First-principles data

1. MnFe3Co8Ga4 (space group R-3m): r²SCAN mean atomic volume 11.4 Å3/atom
2. Sr3InO (space group P63/mmc): r²SCAN+rVV10 width of the hyperbolic frequency range 0.00 eV, average interband dielectric loss factor ε″ over the 800–2500 nm band 11
3. RbY(SeO4)2 (space group P-3m1): r²SCAN shifted to the HSE06 gap static refractive index n(0) 1.59, ion-clamped dielectric constant 2.54, real part of the complex refractive index at 589 nm 1.61, double refraction at long wavelengths 0.027, birefringence at a wavelength of 589 nm 0.027, constringence 54
4. NbAl10 (space group Fd-3m): r²SCAN calculated bandgap energy 0.00 eV
5. YNiRh (space group Imma): r²SCAN (remark: metallic, and in good metals electrons carry most of the heat) electronic part of the thermal conductivity at 300 K derived from the electrical resistivity via the W–F law 25 W/(m·K), ratio of bulk to shear moduli (K/G) 2.90, longitudinal wave velocity 5.03 km s⁻¹, vt 2.45 km s⁻¹, average sound velocity 2.75 km s⁻¹, Debye temp. 323 K, minimum lattice thermal conductivity κ_min 0.86 W/(m·K)
6. Ba2MnRhO6 (space group Fm-3m): r²SCAN+U mean atomic volume 12.7 Å3/atom
7. Mn2Pt5Ge (space group Pbam): r²SCAN electronic DOS at the Fermi energy 0.15 per eV per atom
8. C5H9CdClN2S3 (space group P-1): r²SCAN+rVV10 single-crystal elastic constant C11 21.5 GPa, single-crystal elastic constant C12 15.3 GPa, single-crystal elastic constant C13 9.8 GPa, single-crystal elastic constant C22 30.0 GPa, single-crystal elastic constant C23 7.8 GPa, single-crystal elastic constant C33 21.5 GPa
9. BiSI (space group P21/m): r²SCAN+rVV10 shifted to the HSE06 gap static refractive index n(0) 2.82, ion-clamped dielectric constant 7.94, real part of the complex refractive index at 589 nm 3.18, double refraction at long wavelengths 0.265, birefringence at a wavelength of 589 nm 0.415, threshold energy for direct absorption of 1 per micrometer 2.51 eV
10. ScIn2Sn (space group P4/mmm): r²SCAN Vzz at the Sc nucleus 0.54 ×10²¹ V/m², quadrupole asymmetry parameter for scandium 0.00, absolute value of the nuclear quadrupole coupling constant of scandium 2.88 MHz, highest Sc NQR frequency 0.616 MHz, Vzz at the In nucleus 6.88 ×10²¹ V/m², quadrupole asymmetry parameter for indium 0.63
11. Sr2As2S5 (space group Pca21): r²SCAN shifted to the HSE06 gap n (E ∥ a, λ = 589 nm) 3.19, b-axis refractive index at 589 nm 2.94, nc(589 nm) 2.87
12. La2Pt6ZnB (space group R-3m): r²SCAN ΔEf -0.96 eV atom⁻¹
13. Pd2CuAu (space group R-3m): r²SCAN ε2 at 0.5 eV excluding the intraband (Drude) term 42, ε2 at 0.75 eV excluding the intraband (Drude) term 38, ε2 at 1 eV excluding the intraband (Drude) term 31, ε2 at 1.25 eV excluding the intraband (Drude) term 29, ε2 at 1.5 eV excluding the intraband (Drude) term 26, ε2 at 2 eV excluding the intraband (Drude) term 18
14. GdGa (space group Cmcm): r²SCAN single-crystal elastic constant C11 83.1 GPa, single-crystal elastic constant C12 49.3 GPa, single-crystal elastic constant C13 52.1 GPa, single-crystal elastic constant C22 131 GPa, single-crystal elastic constant C23 30.8 GPa, single-crystal elastic constant C33 131 GPa
15. Y3Ni2PtIn3 (space group P-62m): r²SCAN resistivity–mean free path product along the worst axis 20.9 ×10⁻¹⁶ Ω m²
16. YbTa2B6 (space group P6/mmm): r²SCAN plasma energy ħω_p 2.98 eV, square root of the mean-square Fermi velocity 3.49 ×10⁵ m/s, figure of merit ρ0λ 22.7 ×10⁻¹⁶ Ω m², smallest intraband plasma frequency 2.45 eV, Drude plasma energy (maximum over directions) 3.21 eV, resistivity × MFP along the best axis 20.3 ×10⁻¹⁶ Ω m²
17. Li2UCl5 (space group Pmmn): HSE largest unsigned sphere-projected magnetic moment among uranium sites 2.73 μ_B
18. In4Sn (space group C2/m): r²SCAN ⟨V_Bader⟩(In) 26.1 Å³, ⟨V_Bader⟩(Sn) 29.0 Å³
19. TiGa2 (space group Cmmm): r²SCAN minimum Ga–Ga interatomic distance 2.61 Å, shortest Ti–Ga bond length 2.67 Å
20. Li3Ir2Ga3 (space group R3m): r²SCAN ε2 at 3 eV excluding the intraband (Drude) term 8.9, ε2 at 5 eV excluding the intraband (Drude) term 4.6
21. Ag2Au9Al4 (space group P-3m1): r²SCAN ε2 at 3 eV excluding the intraband (Drude) term 6.4, ε2 at 5 eV excluding the intraband (Drude) term 4.4
22. Ba4Ta2O9 (space group P63/m): r²SCAN DOS effective mass md* of the conduction band 2.4 mₑ, electron effective density of states (Nc) at 300 K 9e+19 cm⁻³, gap to the next-higher conduction band 0.08 eV, valence-band hole effective mass 6.5 mₑ, mh* (DOS) 13 mₑ, valence band effective density of states Nv at 300 K 1.2e+21 cm⁻³
23. Cr2Ti6O15 (space group P-1): r²SCAN+U effective electron mass along a direction 9° from [010] 0.89 mₑ, electron effective mass at 9° from the a axis 4.5 mₑ
24. Ba2Zn3Al5 (space group P-4m2): r²SCAN ratio of absorption cross-section to particle volume for a small sphere suspended in water at wavelengths of 400 to 700 nm 14 μm²/μm³, ratio of absorption cross-section to particle volume for a small sphere suspended in water at wavelengths of 700 to 1350 nm 5.8 μm²/μm³
25. NbIrZn (space group P-62m): r²SCAN bulk elastic modulus 220 GPa
26. FrInBi2 (space group C2/c): r²SCAN+rVV10 average partial charge on francium by Bader partitioning 0.70 e, average partial charge on indium by Bader partitioning 0.18 e, average partial charge on bismuth by Bader partitioning -0.44 e
27. ScPt2Ga (space group Cmcm): r²SCAN Sc-3d N(EF) per eV per Sc atom 0.69, Pt-5d N(EF) per eV per Pt atom 0.18, Ga-4s N(EF) per eV per Ga atom 0.066, Ga-4p N(EF) per eV per Ga atom 0.48
28. La2MgCu4Ga3 (space group P-4m2): r²SCAN ratio of absorption cross-section to particle volume for a small sphere suspended in water at wavelengths of 400 to 700 nm 24 μm²/μm³, ratio of absorption cross-section to particle volume for a small sphere suspended in water at wavelengths of 700 to 1350 nm 5.3 μm²/μm³
29. InGaS3 (space group P1): r²SCAN+rVV10 shifted to the HSE06 gap refractive index at 589 nm in a direction 19° from the a axis 2.62, index of refraction at 22° to the b-axis for a wavelength of 589 nm 2.64, n at 589 nm along the indicatrix axis 26° from the crystallographic c axis 2.75
30. Ba2CuO2I (space group P21/m): r²SCAN+rVV10 effective mass of electrons 1.20 mₑ
31. HfRhGa2 (space group Cmcm): r²SCAN plasma energy ħω_p 4.21 eV, square root of the mean-square Fermi velocity 5.29 ×10⁵ m/s, figure of merit ρ0λ 16.0 ×10⁻¹⁶ Ω m², smallest intraband plasma frequency 3.27 eV, Drude plasma energy (maximum over directions) 4.96 eV, resistivity × MFP along the best axis 11.3 ×10⁻¹⁶ Ω m²
32. Hf3Zr4P8 (space group C2/m): r²SCAN ⟨V_Bader⟩(Hf) 13.2 Å³, ⟨V_Bader⟩(Zr) 13.3 Å³, ⟨V_Bader⟩(P) 24.4 Å³